Computed values

CrRh3 in Pm-3m, +2.4% uniaxial strain along [111] by r²SCAN → volume 13.8 Å³/atom
CoPdNi3 in Imm2 by EAM (force field) → volume 11.9 Å³/atom
Mg2SnHg2S5 in No. 160 by GGA-PBEsol → volume 19.9 Å³/atom
ZrTaTi6 in No. 38 by HSEsol → volume 17.6 Å³/atom
RuCu3Al4 in Cmmm by MACE-MPA-0 (machine-learned potential) → volume 13.2 Å³/atom
TeP2O6F2 in No. 147, (0001) in-plane biaxial strain of +2% by rev-vdW-DF2 → volume 14.6 Å³/atom
Ti4W5 in No. 139 by GGA-PBEsol → volume 15.8 Å³/atom
He in No. 225 by rVV10 (remark: doubtful: two programs disagree under rVV10) → volume 16.9 Å³/atom